Calculated properties

Formula, Symmetry, Case, Method, ΔE_f [eV/atom], measured
Pt6InGe, P4/mmm, -, DFT-r2SCAN, -0.35, -
AlSnO3, P-31m, -, MS-B86bl, -2.08, -
LaHfC, Pmmn, -, SG4, -0.45, -
Ta2O5, Cmmm, started as P2/m, SevenNet-0+D3(BJ) (machine-learned potential), -2.87, "Ta2O5 (β, orthorhombic): formation enthalpy -2047.3 kJ/mol"